First-principles data

transition-state theory on HSE06-D3(BJ)//r2SCAN+rVV10 run on Ta2O5 (amorphous, OH coverage 4.7 nm⁻²), reaction O-TaCl4* + H2O → O-TaCl3(OH)* + HCl (co-reactant's ligand exchange; following O-H* + TaCl5 → O-TaCl4* + HCl; the grafted Ta is bonded to one O of the surface; one surface proton has also moved), periodic cell with a 1.27 nm² cross section (remark: r2SCAN+rVV10 missed its lab check on barriers; one patch of a glass that a learned potential made; the barrier may be largely the molecule's release from another site; the products lie above the transition state; the reference surface relaxed to a lower form) finished: log10(k_f/s⁻¹) at 400 °C starting from the adsorbed pre-reaction complex = 5.3
r²SCAN run on a Si vacancy near the interface of HfO2 on Si(001), 4.6 Å into the Si from interface 2, the lower (001) face of Si against HfO2, at a site bonded to 4 Si, Fermi level at the VBM of Si, against Si (remark: one site in one model; a nearby site is lower; a lower state of another sort isn't counted; the defect moves or rebonds away from this site; not converged with the cell's size; not checked against measurements) finished: E_form(q = -1) = 4.03 eV
r2SCAN with HSE06 band edges run on ordered Ga0.25Al0.75P in P-43m, substitutional Pd impurity at the Al site (Pd_{Al}), chemically ordered alloy (remark: a charge may not be stable) finished: max. stable charge state q = 2 e
r2SCAN ΔSCF on r2SCAN+rVV10 geometries run on hydroxylated wurtzite ZnO(0001), with 5.6 bridging OH per nm², C atom (bonded to 2 H and C, and to Zn of the surface) of intact adsorbed C2H4, coverage 0.92 per nm² (remark: the slab has an unscreened polarization field; the slab's own field lowers the top's lines by roughly 0.2 eV against the substrate's; a bond of the surface opens) finished: C 1s core-level binding energy (CLBE, from the surface's pre-adsorption vacuum level, aligned to one measured peak) = 286.55 eV